Calculated properties

With r²SCAN+rVV10, we obtain for zincblende AlN with 41.7% Y cation substitution (fully relaxed, single Al28Y20N48 SQS) an average Bader charge of Al of 2.47 e, an average Bader charge of Y of 1.94 e and an average Bader charge of N of -2.25 e.
With r²SCAN+rVV10, we obtain for w-Al0.75Sc0.25N:La with La at 16.7% of cation sites ((0001) film, εxx = εyy = -2%, single SQS cell (Al28Sc12La8N48)) an average Bader charge of Al of 2.48 e, an average Bader charge of La of 1.79 e, an average Bader charge of Sc of 1.87 e and an average Bader charge of N of -2.21 e.
With r²SCAN+rVV10, we obtain for wurtzite Al0.67Sc0.33N with Ga on 16.7% of the cation sites ((0001) film at -2% biaxial strain, one quasi-random Al24Sc16Ga8N48 cell) an average Bader charge of Al of 2.50 e, an average Bader charge of Sc of 1.87 e, an average Bader charge of Ga of 1.64 e and an average Bader charge of N of -2.15 e.
Calculations on wurtzite AlN doped with 33.3% Sc on the cation sites, with the dopants aligned in continuous columns along the c axis (unstrained Al32Sc16N48 supercell) with r²SCAN+rVV10 yield an average Bader charge of Al of 2.49 e, an average Bader charge of Sc of 1.89 e and an average Bader charge of N of -2.29 e.
Calculations on Al-doped polar orthorhombic HfO2 (Pca2₁) with Al on 6.25% of cation sites and charge-compensating vacancies on 1.56% of O sites ((001) film, εxx = εyy = +1%, single SQS cell (Hf30Al2O63)) with r²SCAN+rVV10 yield an average Bader charge of Al of 2.59 e, an average Bader charge of Hf of 2.73 e and an average Bader charge of O of -1.38 e.
With r²SCAN+rVV10, we obtain for wurtzite Al0.75Sc0.25N:Zr with 6.25% cation-site substitution and 2.08% of cation sites vacant for charge compensation ((0001) film, εxx = εyy = -2%, single SQS cell (Al32Sc12Zr3N48)) an average Bader charge of Al of 2.50 e, an average Bader charge of Sc of 1.88 e, an average Bader charge of Zr of 2.31 e and an average Bader charge of N of -2.28 e.
With r²SCAN+rVV10, we obtain for wurtzite AlN with Zn on 16.7% of the cation sites and Si on 16.7% of the cation sites ((0001) film at +3% biaxial strain, one quasi-random Al32Zn8Si8N48 cell) an average Bader charge of Al of 2.50 e, an average Bader charge of Zn of 1.11 e, an average Bader charge of Si of 3.13 e and an average Bader charge of N of -2.37 e.
Calculations on Al-doped m-Hf0.5Zr0.5O2 (P21/c), 6.25 cat% Al, with 1.56% compensating O vacancies (Hf15Zr15Al2O63 SQS supercell, one configuration, matched to the polar phase's (001) plane at -1% biaxial strain, own lowest-energy orientation) with r²SCAN+rVV10 yield an average Bader charge of Al of 2.59 e, an average Bader charge of Hf of 2.71 e, an average Bader charge of Zr of 2.68 e and an average Bader charge of O of -1.37 e.
Calculations on Al/Ta co-substituted Hf0.5Zr0.5O2 (monoclinic, P21/c) with cation fractions of 6.25% and 6.25%, respectively (Hf14Zr14Al2Ta2O64 SQS supercell, one configuration, matched to the polar phase's (001) plane at -2% biaxial strain, own lowest-energy orientation) with r²SCAN+rVV10 yield an average Bader charge of Al of 2.60 e, an average Bader charge of Hf of 2.71 e, an average Bader charge of Zr of 2.67 e, an average Bader charge of Ta of 3.04 e and an average Bader charge of O of -1.35 e.
Calculations on tetragonal (P42/nmc) ZrO2:Al with Al at a cation-site fraction of 6.25% and compensating V_O at an O-site fraction of 1.56% (Zr30Al2O63 SQS supercell, one configuration, matched to the polar phase's (111) plane at -1% biaxial strain, own lowest-energy orientation) with r²SCAN+rVV10 yield an average Bader charge of Al of 2.59 e, an average Bader charge of Zr of 2.69 e and an average Bader charge of O of -1.36 e.
Calculations on w-AlN:Cr with Cr at 25% of cation sites (fully relaxed, single Al36Cr12N48 SQS) with r²SCAN+rVV10 yield an average Bader charge of Al of 2.50 e, an average Bader charge of Cr of 1.55 e and an average Bader charge of N of -2.26 e.
Calculations on rock salt Al0.83Sc0.17N with compensating vacancies on 4.17% of the cation sites and compensating vacancies on 4.17% of the N sites (stress-free, one quasi-random Al38Sc8N46 cell) with r²SCAN+rVV10 yield an average Bader charge of Al of 2.53 e, an average Bader charge of Sc of 1.88 e and an average Bader charge of N of -2.41 e.
Calculations on Mg and Ta co-doped wurtzite AlN (25% and 12.5% of cation sites, respectively) ((0001) film, εxx = εyy = -2%, single SQS cell (Al30Mg12Ta6N48)) with r²SCAN+rVV10 yield an average Bader charge of Al of 2.50 e, an average Bader charge of Ta of 2.50 e, an average Bader charge of Mg of 1.69 e and an average Bader charge of N of -2.30 e.
With r²SCAN+rVV10, we obtain for layered hexagonal AlN alloyed with Mg and Zr (12.5% and 12.5% of the cation sublattice, respectively), flat layers imposed (fully relaxed, single Al36Mg6Zr6N48 SQS) an average Bader charge of Al of 2.52 e, an average Bader charge of Zr of 2.31 e, an average Bader charge of Mg of 1.71 e and an average Bader charge of N of -2.39 e.
With r²SCAN+rVV10, we obtain for layered hexagonal AlN alloyed with Mg and Ta (25% and 12.5% of the cation sublattice, respectively), flat layers imposed (fully relaxed, single Al30Mg12Ta6N48 SQS) an average Bader charge of Al of 2.52 e, an average Bader charge of Ta of 2.55 e, an average Bader charge of Mg of 1.71 e and an average Bader charge of N of -2.32 e.
With r²SCAN+rVV10, we obtain for zincblende AlN with 8.33% Yb cation substitution (fully relaxed, single Al44Yb4N48 SQS) an average Bader charge of Al of 2.49 e, an average Bader charge of Yb of 1.89 e and an average Bader charge of N of -2.44 e.
With r²SCAN+rVV10, we obtain for zinc blende Al0.83Sc0.17N with In on 16.7% of the cation sites (stress-free, one quasi-random Al32Sc8In8N48 cell) an average Bader charge of Al of 2.49 e, an average Bader charge of Sc of 1.87 e, an average Bader charge of In of 1.50 e and an average Bader charge of N of -2.22 e.
Calculations on tetragonal (P42/nmc) HfO2 with Al on 3.12% of the cation sites and Nb on 3.12% of the cation sites (stress-free, one quasi-random Hf30AlNbO64 cell) with r²SCAN+rVV10 yield an average Bader charge of Al of 2.59 e, an average Bader charge of Hf of 2.74 e, an average Bader charge of Nb of 2.86 e and an average Bader charge of O of -1.37 e.
Calculations on layered hexagonal AlN alloyed with Zn and Si (8.33% and 8.33% of the cation sublattice, respectively), flat layers imposed (-2% biaxial strain relative to the wurtzite phase's (0001) plane, one Al40Zn4Si4N48 SQS cell) with r²SCAN+rVV10 yield an average Bader charge of Al of 2.52 e, an average Bader charge of Zn of 1.10 e, an average Bader charge of Si of 3.18 e and an average Bader charge of N of -2.46 e.
Calculations on polar orthorhombic (Pca21) Hf0.5Zr0.5O2 with Al on 12.5% of the cation sites and F on 6.25% of the anion sites (stress-free, one quasi-random Hf14Zr14Al4O60F4 cell) with r²SCAN+rVV10 (remark: a more distorted form of the stress-free polar phase is lower) yield an average Bader charge of Al of 2.60 e, an average Bader charge of Hf of 2.73 e, an average Bader charge of Zr of 2.69 e, an average Bader charge of O of -1.38 e and an average Bader charge of F of -0.85 e.
With r²SCAN+rVV10, we obtain for In and Y co-doped wurtzite AlN (16.7% and 16.7% of cation sites, respectively) (fully relaxed, single Al32In8Y8N48 SQS) an average Bader charge of Al of 2.49 e, an average Bader charge of In of 1.51 e, an average Bader charge of Y of 1.97 e and an average Bader charge of N of -2.24 e.
Calculations on In-doped rocksalt AlN with 8.33% of the cation sites substituted (fully relaxed, single Al44In4N48 SQS) with r²SCAN+rVV10 yield an average Bader charge of Al of 2.54 e, an average Bader charge of In of 1.75 e and an average Bader charge of N of -2.47 e.
Calculations on antipolar orthorhombic (Pbca) ZrO2 doped with 6.25 cat.% Al, charge-compensated by oxygen vacancies on 1.56% of the O sites (fully relaxed, single Zr30Al2O63 SQS) with r²SCAN+rVV10 yield an average Bader charge of Al of 2.59 e, an average Bader charge of Zr of 2.69 e and an average Bader charge of O of -1.36 e.
With r²SCAN+rVV10, we obtain for dual cation-doped m-ZrO2 (P21/c) with Al on 3.12% and Gd on 3.12% of cation sites and charge-compensating vacancies on 1.56% of O sites (fully relaxed, single Zr30AlGdO63 SQS) an average Bader charge of Al of 2.59 e, an average Bader charge of Zr of 2.68 e, an average Bader charge of Gd of 2.20 e and an average Bader charge of O of -1.35 e.